DFT results

SrZn₂GaAl (I4mm, no. 107) by DFT-r2SCAN → formation energy -0.34 eV atom⁻¹
La12Ni6Zn (Im-3) by DFT-r2SCAN → absolute value of the nuclear quadrupole coupling constant of nickel 26.4 MHz, highest Ni NQR frequency 13.7 MHz, Vzz at the Zn nucleus 0.00 ×10²¹ V/m²
K₃Sr₂OsO₆ (C2/m, no. 12) by DFT-r2SCAN → shortest Os–O bond length 2.02 Å, shortest Sr–O bond length 2.49 Å, shortest K–O bond length 2.64 Å
Na4GaCl5 (C2/m) by DFT-r2SCAN → calculated smallest valence-to-conduction band separation at the same k-point 4.24 eV
BaSn₃ (R3̄m, no. 166) by DFT-r2SCAN → electronic density of states N(EF) with SO coupling 0.49 per eV per atom
Ruddlesden-Popper K₃Ni₂F₇ by r2SCAN+U → Vzz at the Ni nucleus -1.20 ×10²¹ V/m², ηQ(Ni) 0.00, absolute value of the nuclear quadrupole coupling constant of nickel 4.71 MHz, highest Ni NQR frequency 2.36 MHz
TlIn₅Se₈ (C2/m, no. 12) by r2SCAN+rVV10 → Se 4p electron count per atom (filled states) 4.5, occupied Se 4p band center relative to the valence band maximum -2.12 eV
Sc₆Co₂Cu (Immm, no. 71) by DFT-r2SCAN → V/N 19.0 Å³ per atom
Cs₃K₃Te₄Se₂ (P6̄2m, no. 189) by r2SCAN+rVV10 → Vzz at the Cs nucleus 1.50 ×10²¹ V/m², ηQ(Cs) 0.50, absolute value of the nuclear quadrupole coupling constant of cesium 0.124 MHz, highest Cs NQR frequency 0.026 MHz, Vzz at the K nucleus -0.44 ×10²¹ V/m², ηQ(K) 0.21
Cu2ScTe3 (P21/m) by DFT-HSE06 → calculated E_gap 0.00 eV
Ba₂Ag₂Au (Amm2, no. 38) by DFT-r2SCAN → Ba 5d PDOS at EF (states/eV/Ba atom) 0.79, Ag 4d PDOS at EF (states/eV/Ag atom) 0.029, Au 5d PDOS at EF (states/eV/Au atom) 0.045
Sr₂Au₆AlSi (R3̄m, no. 166) by DFT-r2SCAN → shear modulus 22.1 GPa, Young modulus 60.9 GPa, Poisson ratio (ν) 0.38, theoretical density 10.3 g/cm3, incompressibility K 83.3 GPa, universal anisotropy 0.83